We ran r²SCAN on La2 O7 Sb1 Tl1 [No. 74] and found that its electron density of states mass is 0.40 m_e, its effective density of conduction states at 300 K is 6.3e+18 per cm³, its distance to the next conduction band is 1.95 eV, its hole mass is 1.2 m_e, its hole density of states mass is 1.4 m_e and its effective density of valence states at 300 K is 4.1e+19 per cm³.

We ran r²SCAN on B1 Hf1 N3 Zr3 [No. 221] and found that its formation energy is -1.65 eV/atom.

When Zr3Ni2Zn3 [P-62m] is calculated with r²SCAN, the quadrupole coupling size (Ni) is 21.4 MHz, the highest NQR line (Ni) is 10.7 MHz, the field gradient Vzz (Zn) is -4.37 ×10²¹ V/m², the field gradient's asymmetry (Zn) is 0.80, the quadrupole coupling size (Zn) is 12.9 MHz and the highest NQR line (Zn) is 3.52 MHz.

When Ca1 Cs2 O7 Ta2 [No. 139] is calculated with HSE, the calculated least direct gap is 4.24 eV, the calculated band gap with spin-orbit coupling is 3.55 eV and the calculated least direct gap with spin-orbit coupling is 4.15 eV.

When Al1 Li1 Pd3 [No. 63] is calculated with r²SCAN, the electrons per atom (filled shells, Pd 4d) is 9.4, the band centre from the Fermi level (filled shells, Pd 4d) is -3.12 eV, the electrons per atom (filled shells, Al 3p) is 2.1 and the band centre from the Fermi level (filled shells, Al 3p) is -3.68 eV.

When Al3 Co1 Cu2 Hf3 [No. 189] is calculated with r²SCAN, the states at the Fermi level per eV per atom of its element (Hf 5d) is 0.87, the states at the Fermi level per eV per atom of its element (Co 3d) is 0.84, the states at the Fermi level per eV per atom of its element (Cu 3d) is 0.17 and the states at the Fermi level per eV per atom of its element (Al 3p) is 0.33.

We ran r²SCAN with spin–orbit coupling on Bi1 K2 O6 Pa1 [No. 225] and found that its r2SCAN gap with the coupling is 1.94 eV.

We ran HSE on Fe3 Ni1 Y2 [No. 166] and found that its calculated band gap is 0.00 eV.